Crystal	Symmetry	Case	Functional	Remark	CBM effective mass [m_0]
VReS4	-	sheet, +2% biaxial strain in its plane	BLYP	-	0.54
CaNb2O6	P42/mnm	-3.6% biaxial strain in the (001) plane, other dimensions held	PBEsol	-	1.18
Sn3SSe5	R3	+1.5% biaxial strain in the (0001) plane	LAK	-	0.31
Se	P3$_{1}$21, no. 152	-	PBEsol	-	0.08
Al$_{2}$Ga$_{4}$P$_{5}$As	Cm, no. 8	(001) biaxial strain, ε$_{∥}$ = +2%, ε$_{⊥}$ = 0	PBEsol	-	0.14
PbZnTe2	P-4m2	-	PBE+D3(BJ)	doubtful: the gap is so narrow that the bands may be inverted	0.23
PbLi$_{2}$TeO$_{6}$	R3, no. 146	-	PBE	-	0.48
GaScMg$_{3}$O$_{6}$	R3m, no. 160	-	PBEsol	-	0.47